DFT results

Hf2Sb (P4/nmm) | GGA-PBEsol | formation energy -0.47 eV per atom
CsSc4RuS4 (R-3m), (0001) surface | r²SCAN | work function 2.06 eV